Calculated properties

r2SCAN+U gives FeTi₂O₅ (C2/c) (at 600 K) a cubic forces at classical thermal displacements percent of harmonic of 22, a four phonon percent of heat carrying phonons scattering of 10 and a tunnelling percent of conductivity of 32.
r²SCAN gives Sr₂YCu₂AlO₇ (Ima2) (at 600 K) a cubic forces at classical thermal displacements percent of harmonic of 24, a four phonon percent of heat carrying phonons scattering of 17 and a tunnelling percent of conductivity of 42.
r²SCAN gives L12 Fe₃Ga (at 600 K) a cubic forces at classical thermal displacements percent of harmonic of 19, a four phonon percent of heat carrying phonons scattering of 16 and a tunnelling percent of conductivity of 5.
r2SCAN+rVV10 predicts that MgAl2Se2S2 (R-3m) (at 300 K) has a cubic forces at classical thermal displacements percent of harmonic of 17, a four phonon percent of heat carrying phonons scattering of 7 and a tunnelling percent of conductivity of 1.
r²SCAN gives Heusler Ru₂CrGe (at 300 K) a cubic forces at classical thermal displacements percent of harmonic of 11, a four phonon percent of heat carrying phonons scattering of 9 and a tunnelling percent of conductivity of 1.
r²SCAN predicts that Er₂O₂S (P3̄m1) (at 300 K) has a cubic forces at classical thermal displacements percent of harmonic of 14, a four phonon percent of heat carrying phonons scattering of 4 and a tunnelling percent of conductivity of 1.
r²SCAN predicts that ZnGa₂SeS₃ (P1) (at 600 K) has a cubic forces at classical thermal displacements percent of harmonic of 25, a four phonon percent of heat carrying phonons scattering of 13 and a tunnelling percent of conductivity of 2.
r²SCAN gives LBO (LiB₃O₅) (at 300 K) a cubic forces at classical thermal displacements percent of harmonic of 12, a four phonon percent of heat carrying phonons scattering of 9 and a tunnelling percent of conductivity of 11.
r²SCAN gives A-type Pr2O3 (P-3m1) (at 600 K) a cubic forces at classical thermal displacements percent of harmonic of 22, a four phonon percent of heat carrying phonons scattering of 23 and a tunnelling percent of conductivity of 16.
r2SCAN+U predicts that bilayer Ruddlesden–Popper La₃Ni₂O₇ (Cmcm) (at 300 K) has a cubic forces at classical thermal displacements percent of harmonic of 18, a four phonon percent of heat carrying phonons scattering of 18 and a tunnelling percent of conductivity of 35.
r²SCAN predicts that Li₂ZnGeS₄ (Pc) (at 300 K) has a cubic forces at classical thermal displacements percent of harmonic of 20, a four phonon percent of heat carrying phonons scattering of 10 and a tunnelling percent of conductivity of 2.
r²SCAN gives YScW₂N₆ (C2/c) (at 600 K) a cubic forces at classical thermal displacements percent of harmonic of 19, a four phonon percent of heat carrying phonons scattering of 8 and a tunnelling percent of conductivity of 12.
r²SCAN predicts that BaRh(PO4)2 (C2/m) (at 300 K) has a cubic forces at classical thermal displacements percent of harmonic of 14, a four phonon percent of heat carrying phonons scattering of 21 and a tunnelling percent of conductivity of 9.
r²SCAN gives Ba₂HoTaO₆ (I4/m) (at 300 K) a cubic forces at classical thermal displacements percent of harmonic of 13, a four phonon percent of heat carrying phonons scattering of 24 and a tunnelling percent of conductivity of 19.
r2SCAN+U predicts that Mn₂VO₅ (C2/c) (at 300 K) has a cubic forces at classical thermal displacements percent of harmonic of 16, a four phonon percent of heat carrying phonons scattering of 12 and a tunnelling percent of conductivity of 18.
r2SCAN+U gives Cr₂(PO₄)I (P2₁/c) (at 300 K) a cubic forces at classical thermal displacements percent of harmonic of 15, a four phonon percent of heat carrying phonons scattering of 14 and a tunnelling percent of conductivity of 16.